DFT results

bare NiSi(010), in the setting Pnma, whose b is the shortest axis, surface Ni atom (bonded to 4 Si, and to 2 C of the adsorbate; 0.1 Å above the adsorbate-free surface's top heavy atom) beside intact adsorbed Ru(EtCp)2, coverage 0.44 per nm² | RPBE ΔSCF on r2SCAN+rVV10 geometries (remark: its lab check passed, but had no case like this; the thin slab distorts; the surface is metastable, as it has a lower form; partly dissociated, with a bond stretched by over 18%; its calibration, in a metal, may not carry over) | BE(Ni 2p3/2) relative to the Fermi edge with single-line experimental calibration 852.95 eV
H–Si(100)(2×1) with one Si–H bond per dimer atom, Ni atom (in C8H18N2Ni; bonded to H and 2 N, and to 2 Si of the surface) of the adsorbed product of the step Si-H* + Ni(iPr-amd)2 → Si-Ni(iPr-amd)* + HiPr-amd (iPr-amd = N,N'-diisopropylacetamidinato), surface coverage 0.85 nm⁻² | PBEsol ΔSCF on r2SCAN+rVV10 geometries (remark: its lab check passed, but had no case like this; its calibration, in a metal, may not carry over; the product may have lower forms; less sure for a transition metal in a compound) | Ni 2p3/2 core-level binding energy (CLBE, from the surface's pre-adsorption vacuum level, aligned to one measured peak) 857.61 eV